Simulation summary

surface reaction Ir(acac)2(ads) → Ir(CH3C(O)CC(CH3)O)(acac)(ads) + H(ads) on Ir(211), acac: acetylacetonate | harmonic transition-state theory on optB88-vdW//rev-vdW-DF2 (remark: the same calculation in rev-vdW-DF2 missed its lab check on barriers) | log10 of the forward rate constant in s⁻¹ (200 °C): 6.2 | log10 of the forward rate constant in s⁻¹ (300 °C): 7.5 | log10 of the forward rate constant in s⁻¹ (400 °C): 8.4 | log10 of the backward rate constant in s⁻¹ (300 °C, per site at unit coverages): 0.6
gas-phase reaction e + SiHF3 → SiF3 + H⁺ + 2e | CCSD(T)//ωB97X-D3(BJ) (remark: not checked against measurements) | thermochemical threshold energy at 0 K: 17.89 eV